Calculations on Se for Si in plane 2 (site 2, with 2 Ti and 3 Si as neighbours) at a contact of amorphous Ti0.50Si0.50 on Si, sample 14 with HSE06 + spin-orbit coupling yield an E_seg (bulk → site) of -2.03 eV and an electron SBH shift of 0.248 eV. With r2SCAN (VASP, on a learned potential's structure, coarse mesh), we obtain for a Σ5(310) grain boundary in Cu an EGB of 0.97 J m-2.